Computed values

Task: estimate the PBEsol result for Mg2BiSb3O12 (Cmm2, no. 35).
Answer: bulk modulus B0 162 GPa